Crystal, System, Method, Remark, Voronoi atomic spin population ρ [electrons], Site-projected net spin of s character (PAW sphere) [electrons], p-orbital spin population in the atom's PAW sphere [electrons], N_d↑ − N_d↓ in the atom's PAW sphere [electrons]
diamond cubic Si, "Pt-N pair (Pt_Si–N_Si), charge 0, spin 1/2, about C1 symmetry, nucleus: Si with 4 Si at 2.35 to 2.37 Å, 3.83 Å from the atom with the most spin", HSE, this charge is never the stable one, 0.044, 0.004, 0.012, 0.002